DFT results

Compound	Symmetry	Functional	Result	lab value
monoclinic Cu3Ru2	P2/m	r2SCAN meta-GGA	density 10.56 g cm⁻³; formation energy ΔEcp relative to the most competing phases 28 meV per atom; E_coh 4.83 eV/atom; DOS at the Fermi level 0.51 per eV per atom	-
orthorhombic Mo2YN5	Pbam	r2SCAN meta-GGA	density 5.83 g cm⁻³; formation energy ΔEcp relative to the most competing phases 164 meV per atom; E_coh 5.61 eV/atom	-
Cd3Be2O5	Cmcm	r2SCAN meta-GGA	density 5.98 g cm⁻³; formation energy ΔEcp relative to the most competing phases 237 meV per atom; E_coh 4.21 eV/atom	-
orthorhombic V2ZrO6	Pbcn	r²SCAN+U	density 5.23 g cm⁻³; formation energy ΔEcp relative to the most competing phases 11 meV per atom	-
triclinic OsLuTm4Te4	P-1	r²SCAN+rVV10	density 9.32 g cm⁻³; formation energy ΔEcp relative to the most competing phases -33 meV per atom	-
tetragonal Ga2Ir3FeMn6	I-4m2	r2SCAN meta-GGA	density 11.10 g cm⁻³; E_coh 4.65 eV/atom; DOS at the Fermi level 0.451 per eV per atom	-
Ni3WO6	R3	r²SCAN+U	density 7.33 g cm⁻³; formation energy ΔEcp relative to the most competing phases 56 meV per atom	-
orthorhombic Lu2CaSrO5	Cmcm	r2SCAN meta-GGA	density 7.28 g cm⁻³; E_coh 6.49 eV/atom	-
MoGaB	P-3m1	r2SCAN meta-GGA	density 7.80 g cm⁻³; E_coh 5.17 eV/atom; DOS at the Fermi level 0.386 per eV per atom	-
monoclinic IrScSbTe5	C2/m	r²SCAN+rVV10	density 7.19 g cm⁻³; formation energy ΔEcp relative to the most competing phases 77 meV per atom; E_coh 3.95 eV/atom; DOS at the Fermi level 0.20 per eV per atom	-
tetragonal Pt4Ge	P-42_1c	r2SCAN meta-GGA	density 18.10 g cm⁻³; formation energy ΔEcp relative to the most competing phases 101 meV per atom; E_coh 5.48 eV/atom; DOS at the Fermi level 0.48 per eV per atom	-
orthorhombic FeCsSiO4	Pmc2_1	r2SCAN meta-GGA	density 3.90 g cm⁻³; E_coh 5.41 eV/atom	-
tetragonal Mn4CN	P4_122	r²SCAN+rVV10	density 6.10 g cm⁻³; formation energy ΔEcp relative to the most competing phases 101 meV per atom; E_coh 4.61 eV/atom; DOS at the Fermi level 0.40 per eV per atom	-
triclinic Ti3Al2O5	P-1	r²SCAN+U	density 4.42 g cm⁻³; formation energy ΔEcp relative to the most competing phases 122 meV per atom	-
BeGa2SiN4	P3m1	r2SCAN meta-GGA	density 4.77 g cm⁻³; formation energy ΔEcp relative to the most competing phases 240 meV per atom; E_coh 4.95 eV/atom	-
inverse spinel MgGa2O4	Imma	r2SCAN meta-GGA	density 5.35 g cm⁻³; E_coh 5.07 eV/atom	MgGa2O4 (spinel, Fd-3m): density = 5.298 g/cm³ (X-ray density)
NbMn2	I4/mmm	r²SCAN+rVV10	density 7.32 g cm⁻³; E_coh 4.58 eV/atom; DOS at the Fermi level 0.482 per eV per atom	-
Rb2LuIrO6	Fm-3m	r2SCAN meta-GGA	density 7.54 g cm⁻³; formation energy ΔEcp relative to the most competing phases 15 meV per atom; E_coh 4.84 eV/atom; DOS at the Fermi level 0.52 per eV per atom	-
HfMnZn2	P63mc	r2SCAN meta-GGA	density 9.61 g cm⁻³; formation energy ΔEcp relative to the most competing phases -3 meV per atom; E_coh 3.36 eV/atom; DOS at the Fermi level 0.42 per eV per atom	-
trigonal ZnAg2Tc	P-3m1	r2SCAN meta-GGA	density 10.08 g cm⁻³; formation energy ΔEcp relative to the most competing phases 46 meV per atom; E_coh 3.38 eV/atom; DOS at the Fermi level 0.33 per eV per atom	-
rhombohedral Mn3Hf2Si	R-3m	r2SCAN meta-GGA	density 10.09 g cm⁻³; formation energy ΔEcp relative to the most competing phases 60 meV per atom; E_coh 4.91 eV/atom; DOS at the Fermi level 0.67 per eV per atom	-
orthorhombic NbMgRbO4	Pna2_1	r2SCAN meta-GGA	density 3.39 g cm⁻³; formation energy ΔEcp relative to the most competing phases 63 meV per atom; E_coh 5.62 eV/atom	-
hexagonal GaFeO3	P6_3/mmc	r²SCAN+U	density 5.48 g cm⁻³; formation energy ΔEcp relative to the most competing phases 123 meV per atom	GaFeO3 (phase not stated): density = 5.53 g/cm³ (Ga(2-x)Fe(x)O3 with x about 1, orthorhombic)
Al2SiO5	C2	r2SCAN meta-GGA	density 2.75 g cm⁻³; formation energy ΔEcp relative to the most competing phases 244 meV per atom; E_coh 6.22 eV/atom	Al2SiO5 (β): density = 3.25 g/cm³